| Formula | Space group | Case | Method | Remark | Result |
|---|---|---|---|---|---|
| CdHfF6 | Fm-3m, No. 225 | - | mTASK | - | optical absorption threshold at 10 per micron 9.797 eV; R(589 nm) 1.811 %; 589 nm refractive index 1.311; imaginary refractive index (589 nm) 0.000; 193 nm refractive index 1.372; imaginary refractive index (193 nm) 0.000 |
| HfTaSeTe3 | Pm, No. 6 | +1% equibiaxial strain in (001) | hybrid DFT (HSE06) | - | calculated band gap 0.00 eV |
| Cu5PS4Cl2 | Amm2, No. 38 | - | DFT (PBEsol) | - | mean atomic volume 16.6 Å³ per atom |
| TiV3Si2C6 | P3m1, No. 156 | lattice fixed to that of TiMo3Si2C6 | DFT (PBEsol) | doubtful: the average over energy may be far from the value at the Fermi level itself, and can even change the other way | N(E) within ~0.4 eV of EF 0.479 states/eV per atom |
| Sc4PtInAlGa | R3m, No. 160 | - | DFT (PBEsol) | - | E_form -0.68 eV per atom |
| LaPtAlO6 | P312 | -3% biaxial strain in the (10-10) plane | MACE-MPA-0 (machine-learned potential) | - | elastic strain energy 13.42 meV per atom; average in-plane stress (tensile positive) -5.401 GPa |
| Al3AsSeS2 | Cm, No. 8 | - | hybrid DFT (HSE06) | - | calculated band gap 0.00 eV |
| L12 CoNi3 | Pm-3m | - | r2SCAN+rVV10 | doubtful | N(E) within ~0.2 eV of EF 1.469 states/eV per atom; average electron speed at the Fermi level 2.233 10⁵ m/s |
| Co3Pt | I4/mmm | - | MEAM (force field) | without LO-TO splitting | highest phonon wavenumber at q = 0 (without LO–TO splitting) 236 cm⁻¹ |
| Y4V3GaO12 | P-1, No. 2 | lattice fixed to that of Y4Al3GaO12 | DFT (r2SCAN) | - | net magnetization 0.30 μ_B/atom |
| CaSiF6 | R-3, No. 148 | uniaxial strain ε = +1% along [0001] | hybrid DFT (HSE06) | - | calculated smallest valence-to-conduction band gap at the same k-point 9.764 eV; median energy of optical transitions 20.02 eV |
| Cd3Zn5S4Se4 | P3m1 | at 2 GPa | GLLB-SC | - | calculated band gap 1.76 eV |
| Nb7Cu | I4/mmm | +5.4% shear strain between [001] and [100] | BEEF-vdW | - | N(E) within ~0.2 eV of EF 1.078 states/eV per atom |
| Na3CrH6 | C2/m, No. 12 | -1% equibiaxial strain in (001) | DFT (r2SCAN) | - | electron effective mass m* 0.83 m_e |
| ordered Cu2Zn0.5Cd0.5SiS2Se2 | P1, No. 1 | uniaxial strain ε = -0.5% along [010] | MACE-MPA-0 (machine-learned potential) | - | elastic strain energy 0.107 meV per atom; uniaxial tensile stress (negative in compression) -0.325 GPa |
| NaAlSiTe4 | I-4 | - | SevenNet-l3i5 (machine-learned potential) | - | softest optical mode frequency at q = 0 (negative if unstable) 31.12 cm⁻¹ |
| VRh3 | Pm-3m, No. 221 | +1.6% equibiaxial strain in (001) | PBEsol+SOC | doubtful: the average over energy may be far from the value at the Fermi level itself, and can even change the other way | N(E) within ~0.2 eV of EF 0.641 states/eV per atom |
| C6H7NO3 | P2_1/m, No. 11 | P = 3 GPa | HSE06+D3(BJ) | - | electron effective mass m* 2.38 m_e |
| CaCuO2 | Cmmm, No. 65 | P = 12 GPa | PBEsol+DMFT | - | largest long-lived d-shell local moment in the paramagnetic state 0.759 Bohr magnetons; largest instantaneous d-electron local moment 0.907 Bohr magnetons |
| NaHgS | C2/m, No. 12 | lattice fixed to that of NaHgSe | TM | doubtful: it relaxed to a cell whose proportions differ from the given one's by over 8% | calculated band gap 1.72 eV |
| cubic Mg2Ge | - | (111) in-plane biaxial strain of +2%, no out-of-plane cell relaxation | optB88-vdW | - | elastic strain energy 6.238 meV per atom; average in-plane stress (tensile positive) 2.472 GPa |
| Co2Pt2Cu | Imm2, No. 44 | - | PET-OMat-S (machine-learned potential) | - | polycrystalline shear modulus in the Voigt-Reuss-Hill approximation 68.47 GPa; isotropic Young's modulus in the Voigt–Reuss–Hill (VRH) scheme 183.8 GPa; VRH Poisson's ratio 0.343; vL (polycrystal) 4.457 km/s; transverse elastic wave velocity in the polycrystal 2.181 km/s; Debye temperature from elastic constants 308.7 K |
| CaMnO2 | P4/mmm, No. 123 | lattice fixed to that of CaFeO2 | optB88-vdW | - | net magnetization 0.86 μ_B/atom |
| Fe4CoMn3B4 | Amm2 | - | DFT (r2SCAN) | - | net magnetization 1.58 μ_B/atom |